{"compound": "orthorhombic HRhTe2", "space_group": "Pmn21", "method": "PBEsol+DMFT", "calculated E_gap [eV]": 0.0}
{"compound": "rhombohedral SrNa6F8", "space_group": "R-3", "method": "PBEsol", "elastic stiffness constant C33 [GPa]": 59.29, "elastic stiffness constant C44 [GPa]": 16.16, "ν (Hill average)": 0.373, "longitudinal wave speed cL in a polycrystal [km/s]": 4.485, "polycrystalline transverse sound velocity [km/s]": 2.017, "θD from the mean sound velocity [K]": 281.0}
{"compound": "Ba5Ta4O15", "space_group": "P-3m1", "system": "+2% biaxial strain in the (0001) plane", "method": "r²SCAN", "remark": "without LO-TO splitting", "highest optical phonon frequency at Γ [cm⁻¹]": 848}
{"compound": "cubic ScMnNi4", "space_group": "F-43m", "method": "PBEsol", "elastic stiffness constant C44 [GPa]": 94.26, "largest atomic spin magnetic moment [μ_B]": 3.797, "ν (Hill average)": 0.293, "longitudinal wave speed cL in a polycrystal [km/s]": 6.126, "polycrystalline transverse sound velocity [km/s]": 3.312, "θD from the mean sound velocity [K]": 475.6}
{"compound": "rhombohedral CdZn3O4", "space_group": "R-3m", "method": "PBEsol", "heat of formation [eV atom⁻¹]": -1.3}
{"compound": "MgY2Ag", "space_group": "P4mm", "method": "r²SCAN", "in-plane ρ0 × λ (⊥ c) [10⁻¹⁶ Ω m²]": 10.83, "c-axis resistivity–mean free path product [10⁻¹⁶ Ω m²]": 16.15}
{"compound": "Ti4Pt4SiGe3", "space_group": "P-43m", "method": "PBEsol", "Hill-averaged shear modulus GH [GPa]": 66.78, "Hill Young's modulus EH [GPa]": 177.3, "max. Γ phonon freq. (computed cell) [cm⁻¹]": 340.4, "mixing energy relative to TiPtGe and TiPtSi in the F-43m structure [meV/atom]": -1.111, "ν (Hill average)": 0.328, "longitudinal wave speed cL in a polycrystal [km/s]": 5.141}
{"compound": "tetragonal Cu2CdSiSe4", "space_group": "I-42m", "method": "PBEsol", "softest optical mode frequency at q = 0 (negative if unstable) [cm⁻¹]": 43.40, "mean κ_lat (T = 300 K) [W/mK]": 3.713, "basal-plane (⊥ c) lattice thermal conductivity at T = 300 K [W/mK]": 3.958, "c-axis lattice thermal conductivity at 300 K [W/mK]": 3.225, "direction-averaged lattice contribution to the thermal conductivity at 300 K with every element isotopically pure [W/mK]": 3.752}
{"compound": "tetragonal Ti3MoCuNi", "space_group": "I4/mmm", "system": "(110) biaxial strain, ε = -1%", "method": "EAM (force field)", "volume per atom [A^3/atom]": 15}
{"compound": "rhombohedral Cd4Se3Te", "space_group": "R-3m", "method": "r²SCAN+rVV10", "volume per atom [A^3/atom]": 24}
{"compound": "L21 ZrPd2Al", "method": "HSE12", "remark": "without LO-TO splitting", "highest optical phonon frequency at Γ [cm⁻¹]": 243}
{"compound": "InGa2AlSb4", "space_group": "R3m", "method": "r²SCAN", "volume per atom [A^3/atom]": 31}